With hybrid DFT (HSE06), we obtain for half-Heusler YNiBi(100) surface (outermost layer YBi, subsurface Ni, from the bulk band edges) an E_vac − E_CBM of 3.03 eV.